Computed values

MnBi$_2$P$_2$I$_2$ (space group R-3m), two-dimensional crystal, 1 layer
functional: DFT-LDA
WF: 5.0 eV

pyrite-type NiS$_2$ (001) surface, 8.3 Å film
functional: DFT (PBEsol)
WF: 4.9 eV

AgAl$_3$ (001) surface (space group C2/m), 14.4 Å film
functional: DFT (PBEsol)
WF: 4.2 eV

MnNiO$_2$ (110) surface (space group P4/mmm), 8.7 Å film
functional: DFT (PBE)
remark: not the ground state
WF: 3.7 eV